First-principles data

GGA-PBEsol gives monoclinic Sr2PbSnO6(010) in #14 (5.9 Å slab) a calculated energy gap of 1.31 eV.

PBEsol+SOC gives tetragonal Fe2Ir3Zn in #123 a calculated energy gap of 0.00 eV.